DFT results

Q: What does rev-vdW-DF2 give for the reaction Al(iPr-amd)(C2H5)* → Al(iPr-amd)* + C2H5* on Al/Ni-terminated NiAl(110) (iPr-amd: N,N'-diisopropylacetamidinate)?
A: The TS Al···C distance (bond cleavage) is 3.05 Å, the modulus of the imaginary harmonic frequency of the transition structure on a rigid slab is 38 cm-1, the net charge on the adsorbate at the saddle point (Bader partitioning) is 0.13 e and the ZPE difference between transition state and initial state is -0.05 eV.

Q: What does rev-vdW-DF2 give for the reaction Al(hfac)(CH3)* → Al(hfac)* + CH3* on Al-terminated θ-CuAl2(001) (hfac: hexafluoroacetylacetonate)?
A: The TS Al···C distance (bond cleavage) is 2.51 Å, the modulus of the imaginary harmonic frequency of the transition structure on a rigid slab is 103 cm-1, the net charge on the adsorbate at the saddle point (Bader partitioning) is -2.17 e and the ZPE difference between transition state and initial state is 0.00 eV.

Q: What does rev-vdW-DF2 give for the fragmentation of adsorbed Al(C₂H₅)₃ into Al(C₂H₅)₂ and C₂H₅ adspecies on Al-terminated RuAl(100)?
A: The TS Al···C distance (bond cleavage) is 3.75 Å, the modulus of the imaginary harmonic frequency of the transition structure on a rigid slab is 149 cm-1, the net charge on the adsorbate at the saddle point (Bader partitioning) is -0.51 e and the ZPE difference between transition state and initial state is -0.05 eV.

Task: estimate the rev-vdW-DF2 result for the elementary step Al(CH₃)₂Cl* → Al(CH₃)Cl* + CH₃* on Al₃Sc(111) with mixed Al/Sc termination.
Answer: TS Al···C distance (bond cleavage) 2.36 Å, modulus of the imaginary harmonic frequency of the transition structure on a rigid slab 185 cm-1, net charge on the adsorbate at the saddle point (Bader partitioning) -1.03 e and ZPE difference between transition state and initial state -0.03 eV

Q: What does rev-vdW-DF2 give for the reaction AlCpI* → AlI* + (Cp)* on Al/Rh-terminated RhAl(110)?
A: The TS Al···C distance (bond cleavage) is 2.61 Å, the modulus of the imaginary harmonic frequency of the transition structure on a rigid slab is 138 cm-1, the net charge on the adsorbate at the saddle point (Bader partitioning) is 0.45 e and the ZPE difference between transition state and initial state is -0.02 eV.